Calculated properties

## KIBr2 in #166
PBEsol+D3 results
electron effective mass: 0.72 m_e

## SiC (carborundum) in #156
revTPSS results
electron effective mass: 0.33 m_e
measured: SiC (phase not stated): electron mass = 0.6 m_e